Calculated properties

At the r2SCAN level, LiYbPb in P6̄m2, No. 187 (remark: doubtful) shows a formation energy per atom of -0.60 eV per atom.
According to PBEsol, Ba₂CaB₂Se₃S₃ in P1, No. 1 has a formation energy per atom of -1.28 eV per atom.
According to vdW-DF3-opt1, Sc₈Si₄Te₃Se in R3̄m, No. 166 (remark: doubtful: it includes the strain energy of another functional's geometry) has a formation energy per atom of -1.04 eV per atom.
At the PBEsol level, Pb₈SeSTe₆ in P1̄, No. 2 shows a formation energy per atom of -0.40 eV per atom.
At the PET-OMat-S (machine-learned potential) level, MnRhTe in F4̄3m, No. 216 shows a formation energy per atom of -0.24 eV per atom.
According to r2SCAN, Ti₄FePd₃ in P4/mmm, No. 123 has a formation energy per atom of -0.45 eV per atom.
At the r2SCAN level, Fe₂BiSb₃F₁₆ in Cm, No. 8 shows a formation energy per atom of -2.44 eV per atom.
According to r2SCAN, LuBiO₄ in I4₁/a, No. 88 has a formation energy per atom of -2.18 eV per atom.
According to r2SCAN, CuAlF₆ in R3̄, No. 148 has a formation energy per atom of -2.73 eV per atom.
At the optB88-vdW level, HfMoN in P4/nmm, No. 129 (remark: doubtful: it includes the strain energy of another functional's geometry) shows a formation energy per atom of -1.43 eV per atom.
According to HSE06, Y₂SSeH₂ in P3̄m1, No. 164 has a formation energy per atom of -1.67 eV per atom.
According to BEEF-vdW, B₄AlSb₃As₂ in Imm2, No. 44 has a formation energy per atom of 0.32 eV per atom.